First-principles data

rhombohedral Mg3MoO6 (space group R3) / MACE-MPA-0 (machine-learned potential) / Voigt–Reuss–Hill shear modulus 67.61 GPa / polycrystalline Young's modulus (Hill) 173.9 GPa / C11 250.8 GPa / C12 106.5 GPa / C13 73.77 GPa / C33 217.3 GPa
tetragonal GaGeMn6 (space group P4/mmm) / r²SCAN / electronic density of states near the Fermi level (within about 0.2 eV) 0.663 states/eV per atom / spin polarisation of the electronic states near the Fermi level -16.43 % / maximum local spin moment 3.850 Bohr magnetons